| Compound | System | Functional | Remark | Result |
|---|---|---|---|---|
| amorphous ternary oxide containing indium and zinc in a mole ratio of 1 to 1 | O atom (neighbours Zn at 1.92 Å (which has 4 O), Zn at 2.07 Å (4 O), In at 2.11 Å (5 O), In at 2.43 Å (5 O); 2.37 Å from the defect) at interstitial H (charge -1; as H on metal; nearest metals In at 1.8 Å, In at 1.9 Å, Zn at 2.9 Å, Zn at 3.0 Å and Zn at 3.2 Å) | LAK ΔSCF on r2SCAN geometries | not checked against measurements; a learned potential made the glass; usually not the lowest form at this charge; without the cell's charged background, about 0.2 eV higher per unit of positive charge | E$_B$(O 1s) − ⟨E$_B$(O 1s, defect-free film)⟩ -0.06 eV |
| the reaction Al(CH3)2Cl* + CuI* → Al(CH3)2ClI* + Cu* on Al/Cu-terminated η2-CuAl(001) (axes b < c < a) | - | optB88-vdW//rev-vdW-DF2 | this method puts whole depositions too far uphill | ΔE$_{rxn}$ (species adsorbed separately) 0.53 eV |
| β-Si$_3$N$_4$(0001) (NH$_2$: 6.0 nm⁻², NH: 6.0 nm⁻²) | etch step (*N)2SnF2 + HF(g) + H2O(g) → (*N)SnF3···*NH + H2O(g) (HF adding across the Sn-N back bond, with H2O as the proton's relay; once the site has reacted with 1 HF; Sn in place of the reacting Si atom; the site also has a dative bond to *NH2), 1.50 nm² surface cell | RPBE//r2SCAN+rVV10 | not checked against measurements; a proton is already shared or passed in the adsorbed state | E$_{coads}$ (both molecules before reaction, negative when bound) -0.63 eV |
| YF3(010) with one added YF3 unit | reaction Y(CH3)2* + F* + CH4(g) → Y(CH3)3* + HF(g) at the added Y atom (originally bonded to 6 F), 1.66 nm² cell | ωB97M-V//r2SCAN+rVV10 | not checked against measurements | ligand uptake energy (negative = exothermic) 3.21 eV |